DFT results

| formula | symmetry | theory | volume per atom [Å³/atom] |
|---|---|---|---|
| Eu4Bi2O | I4/mmm | r2SCAN+rVV10 | 28.9 |
| GaSbO3 | Pcca | r²SCAN | 13.4 |
| AlGa2Mg3 | Ibam | r²SCAN | 19.6 |
| GaY4Se3 | Pm-3m | r²SCAN | 24.4 |